When the recoil ejection of AlF2 from the surface of rearranged form of amorphous Al2O3 with F, then modified (O replaced by 2 F: 0.9 per nm²) (individual trajectory after a 15.64 eV surface-normal kick toward the vacuum on AlF<sub>2</sub> as a whole, linked to the slab by 2 Al–O bonds, its Al located 1.32 Å below the uppermost atom, 1.11 nm² cell at 0 K) is calculated with r2SCAN molecular dynamics (remark: a learned potential made the glass), the out-of-plane translational kinetic energy of the AlF<sub>2</sub> group at time 67.79 fs is 3.69 eV, the out-of-plane translational kinetic energy of the AlF<sub>2</sub> group at time 86.89 fs is 1.73 eV and the out-of-plane translational kinetic energy of the AlF<sub>2</sub> group at time 113.53 fs is 0.66 eV.